According to r2SCAN+rVV10, anatase TiO2 (110) (bulk I41/amd, free-standing slab, 18 cation layers) (clean slab) (remark: not checked against measurements) has an average cation Bader charge in cation layer 7 from the surface (averaged over both surfaces) of 2.36 e, an average cation Bader charge in cation layer 8 from the surface (averaged over both surfaces) of 2.36 e and an average cation Bader charge in cation layer 9 from the surface (averaged over both surfaces) of 2.36 e.
According to HSE06, interstitial Co in diamond cubic Si (space group Fd-3m) (in the lowest form on its migration path) (remark: the same calculation in r2SCAN missed its lab check) has a one third of the trace of the isotropic elastic dipole tensor, Tr(P)/3, in the +1 charge state with the Fermi energy at the valence-band edge (positive if the defect expands the lattice) of 2.7 eV.
At the LAK + Landauer transport level, the Σ19 (116)[1-10] symmetric tilt grain boundary in bcc Ta (remark: the same calculation in r2SCAN missed its lab check) shows an area-normalized resistance of 0.705 fΩ m², an average probability of electron reflection of 54.2 % and a specific Landauer conductance (per unit area) of 0.7694 ×10¹⁵ S/m².
At the r2SCAN ΔSCF on r2SCAN+rVV10 geometries level, a C atom (bonded to H and 2 C, and to Ru of the surface; one of 2 alike) of intact adsorbed Pt(MeCp)Me3 on bare RuAl(110) surface (coverage = 1.00/nm2) (remark: not checked against measurements; partly dissociated, with a bond stretched by over 18%; at best metastable, as a reacted form is lower) shows a core-level C 1s binding-energy shift (relative to C bonded to H, 2 C and Pt in gaseous Pt(MeCp)Me3, 1.41, 1.43 and 2.33 Å from its heavy neighbours, after adding the adsorbate-free surface's work function) of -1.77 eV, an initial-state part of the C 1s shift (relative to C bonded to H, 2 C and Pt in gaseous Pt(MeCp)Me3, 1.41, 1.43 and 2.33 Å from its heavy neighbours, after adding the adsorbate-free surface's work function) of 0.62 eV and a final-state (screening) part of the C 1s shift (relative to C bonded to H, 2 C and Pt in gaseous Pt(MeCp)Me3, 1.41, 1.43 and 2.33 Å from its heavy neighbours, after adding the adsorbate-free surface's work function) of -2.39 eV.
At the DD-RSH-CAM level, Er on Ta's site in B-Ta2O5 (space group C2/c) (remark: a further charge may be stable) shows a maximum stable charge state of 0.00 e and a lowest thermodynamically stable charge state of -2 e.
According to PBE0-D3(BJ)//ωB97X-D3(BJ), the gas-phase EI fragmentation GaHFCl + e⁻ → [GaHF]⁺ + Cl + 2e⁻ (remark: not checked against measurements) has a thermochemical reaction threshold ΔE(0 K) of 12.26 eV.
At the LAK with a full core hole on r2SCAN geometries level, an O atom (neighbours Ga at 1.86 Å (which has 4 O), Zn at 1.95 Å (4 O), In at 2.13 Å (6 O); 1.99 Å from the defect) at an O vacancy (charge +2; the missing O was bonded to 2 Ga and 1 Zn; nearest metals Ga at 2.1 Å, Zn at 2.2 Å, Ga at 2.6 Å, Zn at 3.0 Å and In at 3.2 Å) in InGaZnO4 in the amorphous state (1 eV broadening, energies calibrated against the measured ZnO peak) (remark: not checked against measurements; a learned potential made the glass) shows an O K-edge absorption cross section at the 1st of 4 peaks of 0.97 Mb, an oxygen K-edge photoabsorption cross section at peak 2 of 4 of 0.88 Mb, an O K-edge absorption cross section at the 3rd of 4 peaks of 0.50 Mb and an O K-edge XAS intensity at the top of peak 4 of 4 (as a cross section) of 0.46 Mb.
According to r2SCAN, an O atom (bonded to 2 In and 2 Ga; to 1 In, 2 Ga and 1 Zn without the defect; 2.62 Å from the defect) at interstitial H (charge -1; as H on metal; nearest metals Zn at 1.7 Å, Ga at 1.7 Å, Zn at 2.3 Å, Zn at 2.7 Å and Ga at 3.1 Å) in non-crystalline In–Ga–Zn oxide with [In]:[Ga]:[Zn] = 4:1:1 (remark: such values missed their lab check; a learned potential made the glass; usually not the lowest form at this charge) has a ¹⁷O quadrupole coupling C_Q (eQV_zz/h) of 3.04 MHz and an EFG tensor asymmetry of 0.85.